Simulation summary

compound	system	functional	remark	smallest-magnitude principal value of the ²⁷Al hyperfine tensor [MHz]	intermediate-magnitude principal component of A(²⁷Al) [MHz]	largest-magnitude principal component of A(²⁷Al) [MHz]
α-aluminum(III) oxide	pair made of an Y-on-Al substitution and a Hf-on-Al substitution (Y_Al–Hf_Al), charge 0, spin 1/2, about C3 symmetry, nucleus: Al with 6 O at 1.84 to 2.01 Å, 3.53 Å from the atom with the most spin, mean of 3 alike	HSE06 hybrid DFT	the isotropic part lacks core polarization	2.48	2.57	4.03
AlN (aluminium nitride)	Co-on-Al substitution (Co_Al), charge -1, spin 3/2, about C3v symmetry, nucleus: Al with 4 N at 1.84 to 1.91 Å, 3.06 Å from the atom with the most spin, mean of 3 alike	HSE06 hybrid DFT	the isotropic part lacks core polarization	0.56	0.88	2.69